{"compound": "Sc₂Rh₂TeS", "space_group": "P4̄m2", "method": "r²SCAN", "mean atomic volume [Å³/atom]": 19}
{"compound": "InGaAlAs3", "space_group": "Imm2", "system": "on the lattice of InGaAlP3", "method": "LMBJ", "calculated smallest valence-to-conduction band gap at the same k-point [eV]": 1.893}
{"compound": "CaLaLiS3", "space_group": "C2/m", "method": "GGA-PBEsol", "hole eff. mass (directional harmonic avg.) [m_e]": 1.382, "arithmetic mean of the Voigt and Reuss shear moduli [GPa]": 26.07, "VRH-averaged elastic modulus E [GPa]": 66.94, "Poisson's ratio (Voigt–Reuss–Hill average)": 0.284, "longitudinal wave velocity of the polycrystalline aggregate [km s⁻¹]": 4.976}
{"compound": "FeCuS", "space_group": "P4/nmm", "method": "HSE", "remark": "without LO-TO splitting", "top zone-centre optical mode [cm-1]": 449}
{"compound": "MgY2Ag", "space_group": "P4mm", "method": "WC", "density of states N(E) averaged over approximately EF ± 0.2 eV [states/eV per atom]": 1.272, "mean carrier speed at the Fermi energy [10⁵ m/s]": 2.417}
{"compound": "MnGe₄S₂Se₃", "space_group": "R3m", "method": "r²SCAN", "remark": "not the ground state", "heat of formation [eV atom⁻¹]": -0.3}
{"compound": "Sn2Ge3C", "space_group": "P3m1", "system": "+2.4% biaxial strain in the (10-10) plane, other dimensions held", "method": "LAK", "density of states N(E) averaged over approximately EF ± 0.2 eV [states/eV per atom]": 0.095}
{"compound": "KMgAsCl₆", "space_group": "P312", "method": "GGA-PBEsol", "heat of formation [eV atom⁻¹]": -1.4}